SrScSiBO6 (P21/c) / diffusion Monte Carlo on cohesion (with LDA's fixed nodes, against r2SCAN) / correction by diffusion Monte Carlo to the cohesive energy -0.03 eV per atom
FeYC (Imma) / r²SCAN / density 5.47 g/cm³ / cohesive energy 5.65 eV/atom / states at Fermi level 0.189 per eV per atom
ReCs$_{3}$F$_{8}$ (I4/mmm) / r²SCAN / theoretical band gap 2.3 eV
FeMgCuO$_{3}$ (P2$_{1}$/c) / r2SCAN+U / largest atomic moment 3.99 μB / magnetisation 0.00 T / lead of parallel spins over the best other order -15 meV per magnetic atom
SmRu₂B₂ (Fddd, orthorhombic) / r²SCAN / formation energy -0.6 eV per atom
MnFeO2(OH) (P-1) / r2SCAN+U+rVV10 / volume 10 Å³ per atom
Ba3Sr6La6Al6Re4O35 (Immm), (101) surface / r²SCAN (remark: may be polar) / surface energy 1.6 J/m²
RuTi$_{2}$Si (P31m), non-spin-polarized / r²SCAN / formation energy -0.8 eV per atom
AlFe$_{3}$ (Pm-3n), (210) face / r²SCAN / work function 4.3 eV
FeRu(BO3)2 (R-3) / PBEsol+U / static dielectric constant 12
Hf3Zn11 (Immm) / r²SCAN / volume 15 Å³ per atom
PdCoFe$_{2}$ (Fm-3m) / r²SCAN / formation energy 0.0 eV per atom
PtSiO$_{4}$ (I4$_{1}$/a) / r²SCAN / net magnetic moment 0.0 μB per atom
ordered Ba$_{0.5}$Ca$_{0.5}$ZrO$_{3}$ (Imm2) / r²SCAN / density 5.42 g/cm³ / energy above competing phases 44 meV/atom / cohesive energy 6.81 eV/atom
CuTaO3 (R-3c) / r2SCAN+rVV10 / formation energy -2.3 eV per atom
Cu$_{3}$O$_{4}$ (I4$_{1}$/amd) / r2SCAN+U / largest atomic moment 0.97 μB / magnetisation 0.51 T / lead of parallel spins over the best other order -26.9 meV per magnetic atom